First-principles data

CsCl(110) on Cu2O(110) by r²SCAN+rVV10 -> minimum interfacial distance 2.15 Å
InF3(10-14) on rhombohedral Al2O3(11-23) by r²SCAN+rVV10 -> W_sep 2.20 J/m², minimum interfacial distance 1.72 Å, interface dipole barrier 1.61 eV
BiOCl(001) on NaYS2(10-14) by r²SCAN+rVV10 -> W_sep 0.610 J/m², minimum interfacial distance 2.72 Å, interface dipole barrier 0.249 eV
La2CBr (R-3m) by r²SCAN+rVV10 -> net magnetization 0.0 μB/atom
AgPt on amorphous Al2O3 by r²SCAN (remark: a learned potential made the glass) -> electrode work function (WF) after interface cleavage 4.20 eV, unrelaxed interfacial separation energy per unit area 0.745 J/m²
SrPbCdO4 (Pmc21), partner: Pt(111) by r²SCAN -> r²SCAN adhesion energy per unit area on platinum (111) 1.19 J/m², r2SCAN wetting ratio with Pt(111) 0.35, γ_int with Pt(111) (r2SCAN) 1.54 J/m²
film of HgIn(01-12) on K2Te(111) by r²SCAN+rVV10 with HSE06 band edges (remark: this method failed a lab check: a barrier's change between two metals on one substrate) -> Ec − EF at the interface 0.940 eV, EF − Ev at the interface 1.84 eV
KCl(110)/KPrO2(10-14) interface by r²SCAN+rVV10 with HSE06 band edges (remark: 4f levels left out) -> valence band lineup (KCl measured from KPrO2) -1.71 eV, conduction band lineup (KCl measured from KPrO2) -0.143 eV